Formula; Symmetry; Method; Calculated energy band gap [eV]
tetragonal VCrRu₂; P4/mmm, no. 123; BLYP; 0.00